formula & symmetry & case & functional & remark & transition level above valence band (+2/0) [eV] & transition level below conduction band (+2/0) [eV] \\
\hline
Rb2CdCl4 & I4/mmm & interstitial Cd & HSE06 & further charges may be stable & 3.31 & 1.28 \\